DFT results

PET-OMAD-S+D3(BJ) (machine-learned potential) run on I₄K₂Mg [Cmmm, no. 65] finished: bulk modulus B_0 = 13 GPa
HSE06+D3(BJ) run on TiVSn2S8 [P2/m] finished: magnetic moment = 0.08 μB per atom
DD-RSH-CAM run on Ba₂I₆Sr [P6̄2m, no. 189] finished: calculated minimum vertical band gap = 4.474 eV
SCAN+rVV10 run on Ba₂BiCl [R3̄m, no. 166] finished: E_form = -1.78 eV atom⁻¹